Simulation summary

With PBEsol, we obtain for BaFeRhAs2 [I-4m2] a compression modulus of 86 GPa. With HSE06, we obtain for a film, in (100) orientation, of Cd2HgTe3 (about 14 Å thick ({11-20} on the underlying hexagonal axes), with Se for the outermost Te) a CBM depth below vacuum of 4.17 eV. Calculations on NdBr3 [Cmcm] with rVV10+SOC yield a net magnetic moment μ of 0.74 μ_B/atom. Calculations on the TiNb7(100) surface [No. 139] (9.2 Å film) with PBEsol yield a surface energy γ of 2.24 J/m². Calculations on Sc5GeTe5 [No. 12] with PBEsol (remark: without LO-TO splitting) yield a highest-frequency Γ mode without LO–TO splitting of 237 1/cm. With r²SCAN+SOC, we obtain for the (010) surface of MgPt2Si2 [C2/m] (6.8 Å film) (remark: doubtful: it includes the strain energy of another functional's geometry) a surface energy γ of 2.07 J/m². With PBEsol, we obtain for SnPbSi8Ge8C2 [P1] a cell volume per atom of 20.0 A^3/atom. Calculations on Ni substituting for Pt in Zr4PtAg [P4/mmm] (1 in 4) with r²SCAN yield a unit-cell parameter a of 3.312 Å, a unit cell dimension c of 11.21 Å, a mean dopant–neighbour distance over the 8 closest atoms of 2.840 Å and a change in average atomic volume of -0.902 %. Calculations on Ti2Au3 [No. 139] with EAM (force field) (remark: doubtful: it relaxed to a cell whose proportions differ from the given one's by over 8%) yield a cell volume per atom of 17.9 A^3/atom. With HSE06, we obtain for RhSn4 [No. 125] a theoretical VBM–CBM gap of 0.00 eV. With LDA, we obtain for the point defect Mn_Pt in pyrite-type PtN2 (25% Mn) a net μ_spin per cell of 3 Bohr magnetons and a largest atomic spin magnetic moment of 2.804 Bohr magnetons. With LDA, we obtain for Pb substituting for In in Mg9InSn2 [P4/mmm] (1 in 4) a density of states within about 0.4 eV of the Fermi energy of 0.394 states/eV per atom. Calculations on a 2D form of PtPdTe3Se with HISS+SOC yield a density of states within about 0.4 eV of the Fermi energy of 0.395 states/eV per atom. Calculations on the point defect Si_Al in TaFe2Al [No. 123] (1 in 8) with r²SCAN+rVV10 (remark: doubtful: the moment doesn't fit the electron count, so bands are partly filled on this k-mesh) yield a net μ_spin per cell of 0.784 Bohr magnetons and a largest atomic spin magnetic moment of 0.107 Bohr magnetons. Calculations on the Sr2ZnWO6(100) surface [No. 87] (8.3 Å film) with HSE12s yield a theoretical VBM–CBM gap of 4.00 eV. With HSE06, we obtain for the V3CrAl2C2(11-20) surface [No. 156] (7.2 Å film) a work function φ of 3.73 eV.